Q: What does PET-OMat-S (machine-learned potential) give for rhombohedral Fe4Te3S5 (R3)?
A: The bulk modulus is 128 GPa.

Task: estimate the MACE-MPA-0 (machine-learned potential) result for orthorhombic GeSiO4 (C2221).
Answer: bulk modulus 17 GPa

Task: estimate the DFT (LDA) result for trigonal GeBi2Sb2Te7 (P3m1).
Answer: bulk modulus 43 GPa

Q: What does r2SCAN+rVV10 give for rhombohedral zirconium tin oxide Zr3SnO8 (R-3)?
A: The bulk modulus is 245 GPa.

Task: estimate the DFT (LDA) result for RuIr3O8 (Cmmm).
Answer: bulk modulus 327 GPa

Task: estimate the PET-OMat-S (machine-learned potential) result for Hf3As2S3 (P-62m).
Answer: bulk modulus 96 GPa

Q: What does PET-OMat-S (machine-learned potential) give for PdPtHgTe3 (C2/m)?
A: The bulk modulus is 50 GPa.

Q: What does DFT-PBEsol give for cubic Si4GeC3 (P-43m)?
A: The bulk modulus is 163 GPa.

Q: What does DFT-PBE give for Mo?
A: The bulk modulus is 260 GPa.
As measured, it has a bulk modulus of 261.2 GPa (bcc, polycrystal, 298 K).

Q: What does DFT-r2SCAN give for Ag4Br3Cl (P-43m)?
A: The bulk modulus is 33 GPa.

Task: estimate the PET-MAD-S 1.6 (machine-learned potential) result for monoclinic La3Ag3AuSn4 intermetallic (Cm).
Answer: bulk modulus 64 GPa

Task: estimate the DFT (LDA) result for orthorhombic Cd2HgSTe2 (Imm2).
Answer: bulk modulus 51 GPa